With LAK on r2SCAN geometries, we obtain for an O atom (bonded to 3 In and 1 Ga; to 2 In and 1 Ga without the defect; 2.75 Å from the defect) at interstitial H (charge -1; as H on metal; nearest metals Ga at 1.7 Å, In at 1.9 Å, Ga at 3.0 Å, Ga at 3.3 Å and In at 3.3 Å) in amorphous In-Ga oxide (In:Ga = 1:2) (remark: such values missed their lab check; a learned potential made the glass; usually not the lowest form at this charge; the sign means little, as η is near 1) a ¹⁷O quadrupole coupling constant (C_Q) of 4.84 MHz.
Calculations on an O atom (bonded to 2 Ga and 2 Zn; to 1 Ga and 2 Zn without the defect; 3.67 Å from the defect) at interstitial H (charge -1; as a hydroxyl; nearest metals Ga at 2.3 Å, Zn at 2.4 Å, Ga at 2.5 Å, Ga at 2.5 Å and Zn at 2.7 Å) in amorphous gallium zinc oxide with an atomic Ga:Zn ratio of 2:1 with LAK on r2SCAN geometries (remark: such values missed their lab check; a learned potential made the glass; metals trap two of the electrons; includes a lasting rearrangement of the glass; the sign means little, as η is near 1) yield a ¹⁷O quadrupole coupling constant (C_Q) of -3.26 MHz.
Calculations on an O atom (bonded to 1 In, 1 Ga and 2 Zn; 2.91 Å from the defect) at an O vacancy (charge +2; the missing O was bonded to 2 In and 1 Ga; nearest metals Ga at 2.3 Å, In at 2.5 Å, Zn at 2.6 Å, In at 2.9 Å and Zn at 3.2 Å) in amorphous InGaZnO4 (cooled at 3 K/ps) with r²SCAN (remark: such values missed their lab check; a learned potential made the glass; includes a lasting rearrangement of the glass) yield a ¹⁷O quadrupole coupling constant (C_Q) of 4.47 MHz and an EFG asymmetry parameter η of 0.39.
Calculations on an O atom (bonded to 3 In; 3.23 Å from the defect) at an O vacancy with one H 2.6 Å away (charge -1; as H on metal; the missing O was bonded to 3 In and 1 Ga; the metals nearest to the vacant site are In at 1.7 Å, Ga at 2.2 Å, In at 2.2 Å, Ga at 2.5 Å and Ga at 3.5 Å) in amorphous indium gallium oxide with an atomic In:Ga ratio of 2:1 with r²SCAN (remark: such values missed their lab check; a learned potential made the glass; metals trap two of the electrons, and in HSE06 such forms are almost never as stable as charge +1) yield a ¹⁷O quadrupole coupling constant (C_Q) of 5.00 MHz and an EFG asymmetry parameter η of 0.38.
Calculations on an O atom (bonded to 3 Ga; 2.89 Å from the defect) at an O vacancy (charge 0; the missing O was bonded to 1 In and 2 Ga; nearest metals Ga at 1.3 Å, Ga at 1.8 Å, In at 2.4 Å, Ga at 3.3 Å and Ga at 3.6 Å) in amorphous indium gallium oxide with an atomic In:Ga ratio of 1:5 with HSE06 on r2SCAN geometries (remark: such values missed their lab check; a learned potential made the glass) yield a ¹⁷O quadrupole coupling constant (C_Q) of 4.52 MHz.
With r²SCAN, we obtain for an O atom (neighbours Zn at 1.98 Å (which has 3 O), In at 2.05 Å (3 O), In at 2.20 Å (6 O), Zn at 2.38 Å (5 O); 2.9 Å from the defect) at an O vacancy holding one H (charge -1; as H on metal; the missing O was bonded to 1 In and 2 Zn; nearest metals Zn at 1.9 Å, Zn at 2.0 Å, In at 2.4 Å, In at 2.7 Å and Zn at 2.8 Å) in amorphous multicomponent oxide with In, Ga and Zn cations in a mole ratio of 5:1:6 (remark: such values missed their lab check; a learned potential made the glass; metals trap two of the electrons, and in HSE06 such forms are almost never as stable as charge +1) a ¹⁷O quadrupole coupling constant (C_Q) of -2.18 MHz and an EFG asymmetry parameter η of 0.72.
With r²SCAN, we obtain for an O atom (bonded to 2 Ga and 1 Zn; 3.24 Å from the defect) at an O vacancy holding one H (charge +1; as H on metal; the missing O was bonded to 2 In and 1 Ga; nearest metals Ga at 1.9 Å, In at 1.9 Å, In at 2.5 Å, Ga at 2.9 Å and Zn at 3.0 Å) in amorphous multicomponent oxide with In, Ga and Zn cations in a mole ratio of 2:3:1 (remark: such values missed their lab check; a learned potential made the glass) a ¹⁷O quadrupole coupling constant (C_Q) of 5.72 MHz and an EFG asymmetry parameter η of 0.39.
Calculations on an O atom (bonded to 1 In and 3 Zn; 3.27 Å from the defect) at an O vacancy with one H 4.0 Å away (charge -1; as H on metal; the missing O was bonded to 2 Ga and 2 Zn; the metals nearest to the vacant site are Ga at 1.3 Å, Zn at 1.8 Å, Zn at 2.0 Å, Zn at 3.1 Å and Ga at 3.6 Å) in amorphous multicomponent oxide with In, Ga and Zn cations in a mole ratio of 1:3:6 with LAK on r2SCAN geometries (remark: such values missed their lab check; a learned potential made the glass; metals trap two of the electrons, and in HSE06 such forms are almost never as stable as charge +1; includes a lasting rearrangement of the glass) yield a ¹⁷O quadrupole coupling constant (C_Q) of -1.90 MHz.
Calculations on an O atom (bonded to 1 In, 1 Ga and 1 Zn; 3.39 Å from the defect) at an O vacancy holding one H (charge +1; as H on metal; the missing O was bonded to 4 In; nearest metals In at 2.1 Å, In at 2.3 Å, In at 2.3 Å, In at 2.5 Å and In at 3.1 Å) in amorphous multicomponent oxide with In, Ga and Zn cations in a mole ratio of 3:1:1 with HSE06 on r2SCAN geometries (remark: such values missed their lab check; a learned potential made the glass) yield a ¹⁷O quadrupole coupling constant (C_Q) of 4.46 MHz.
Calculations on an O atom (bonded to 3 In and 1 Zn; 3.65 Å from the defect) at interstitial H (charge -1; as H on metal; nearest metals In at 1.8 Å, In at 1.9 Å, In at 2.1 Å, Zn at 3.1 Å and In at 3.4 Å) in amorphous indium zinc oxide with an atomic In:Zn ratio of 5:1 with LAK on r2SCAN geometries (remark: such values missed their lab check; a learned potential made the glass; the structure isn't a minimum in HSE06; usually not the lowest form at this charge) yield a ¹⁷O quadrupole coupling constant (C_Q) of 3.05 MHz.
With r²SCAN, we obtain for an O atom (bonded to 3 In and 1 Zn; 3.66 Å from the defect) at an O vacancy holding two H (charge 0; as two H on metals; the missing O was bonded to 1 In and 2 Zn; nearest metals Zn at 2.0 Å, In at 2.1 Å, Zn at 2.3 Å, In at 3.4 Å and In at 3.4 Å) in amorphous In-Zn oxide (In:Zn = 2:1) (remark: such values missed their lab check; a learned potential made the glass) a ¹⁷O quadrupole coupling constant (C_Q) of 2.98 MHz and an EFG asymmetry parameter η of 0.66.
With LAK on r2SCAN geometries, we obtain for an O atom (bonded to 2 In and 1 Ga; 3.02 Å from the defect) at an O vacancy holding two H (charge +2; as one H on metal and a hydroxyl; the missing O was bonded to 2 In and 1 Ga; nearest metals Ga at 1.8 Å, In at 2.3 Å, In at 2.9 Å, In at 3.7 Å and Ga at 3.7 Å) in amorphous indium gallium oxide with an atomic In:Ga ratio of 1:1 (remark: such values missed their lab check; a learned potential made the glass) a ¹⁷O quadrupole coupling constant (C_Q) of 4.17 MHz.
With LAK on r2SCAN geometries, we obtain for an O atom (bonded to 1 In, 2 Ga and 1 Zn at 1.88 to 2.35 Å) in amorphous multicomponent oxide with In, Ga and Zn cations in a mole ratio of 1:4:1 (undefected host, quenched structure no. 6) (remark: such values missed their lab check; a learned potential made the glass) a ¹⁷O quadrupole coupling constant (C_Q) of 2.12 MHz.
With HSE06 on r2SCAN geometries, we obtain for an O atom (bonded to 1 Ga and 3 Zn; to 2 Ga and 1 Zn without the defect; 3.22 Å from the defect) at interstitial H (charge -1; as a hydroxyl; nearest metals Zn at 2.4 Å, Ga at 2.5 Å, Ga at 2.6 Å, Zn at 2.7 Å and Ga at 3.0 Å) in amorphous gallium zinc oxide with an atomic Ga:Zn ratio of 1:1 (remark: such values missed their lab check; a learned potential made the glass; metals trap two of the electrons; includes a lasting rearrangement of the glass) a ¹⁷O quadrupole coupling constant (C_Q) of 3.50 MHz.